Within PET-OMat-S (machine-learned potential), intermetallic Ca8Rh (Fm-3m) is found to have an E_form of -0.13 eV/atom.
Barium on the strontium site (BaSr) in intermetallic SrMg5 (P6/mmm) (1 in 12) was studied in HISS, where its electronic DOS in a window of about ±0.4 eV centered on the Fermi energy equals 0.489 states/eV per atom.
Within DD-RSH-CAM, K3ScH2F4 (C2/m) is found to have a calculated VBM–CBM gap of 8.26 eV.
MnFe5Ge3 (P-31m) was studied in PBEsol, where its cell length a equals 6.904 angstrom and its cell length c equals 4.912 angstrom.
Within PBEsol+SOC, Mo substituting for Al in Al2O3 (Pbcn) (6.25% Mo) (remark: doubtful: differences from other cells or methods may come from unequal k-meshes, smearings or other settings) is found to have a maximum site-projected spin moment of 2.391 Bohr magnetons.
Ga2SeSTe (Cc) was studied in SG4, where its ε∞ (isotropic average) equals 7.212 and its direction-averaged n(0) equals 2.686.
Within HSE06, RbK2TlCl4 (P2/m) is found to have a calculated max. energy gap near EF of 5.154 eV and a calculated energy gap between occupied and unoccupied states of 5.154 eV.
Within optB86b-vdW, intermetallic BaMgCu2 (P63/mmc) is found to have an electronic DOS in a window of about ±0.4 eV centered on the Fermi energy of 0.525 states/eV per atom.
Rhodium on the iridium site (RhIr) in calcium iridium indium nitride Ca2IrInN (P4/mmm) (1 in 6) was studied in PBEsol+DMFT, where its largest long-lived d-shell local moment in the paramagnetic state equals 0.043 Bohr magnetons and its largest instantaneous d-shell magnetic moment equals 1.123 Bohr magnetons.
Sb substituting for Te (site 2 of 4) in Te (P212121) (1 in 32) was studied in HSE06 (remark: doubtful: it includes the strain energy of another functional's geometry), where its substitution energy E_sub equals 0.63 eV.
Within HISS, an intermetallic CaAuInGa(100) slab (C2/m) (5.2 Å film) (remark: doubtful: it includes the strain energy of another functional's geometry) is found to have an E_surf of 0.82 J m-2.
an intermetallic MnPd10(001) slab (C2/m) (11.8 Å film) was studied in PBEsol, where its E_vac − EF equals 4.88 eV.
A (100)-oriented surface of sodium indium bromide Na4InBr5 (I4/m) (9.6 Å film) was studied in HSE06, where its mean distance to the closest neighbouring atom equals 2.895 angstrom, its distance between the top and bottom atomic planes of the slab equals 8.296 angstrom and its separation of the closest pair of atoms equals 2.807 angstrom.
an intermetallic Sc4Ag2InAl(10-10) slab (R-3m) (5.6 Å film) was studied in r2SCAN, where its electronic DOS in a window of about ±0.2 eV centered on the Fermi energy equals 0.839 states/eV per atom.
A 2D sheet of HfZrS2Se2 (P21/m) (2 layers) was studied in LDA (remark: doubtful: the k-points may have missed a band edge, or a crossing of bands), where its conduction band minimum below the vacuum level equals 5.51 eV.
A (010)-oriented surface of scandium aluminum niobium oxide Sc2AlNbO7 (Cm) (8.9 Å film) was studied in HSEsol, where its conduction band minimum below the vacuum level equals 2.06 eV.